Computed values

GGA-PBEsol run on indium aluminum gallium nitride In2Al5Ga3N10 (space group #6) finished: energy of mixing ΔE_mix (reference states: InAl4N5 and InGa4N5, both in space group R-3m) = 15.95 meV per atom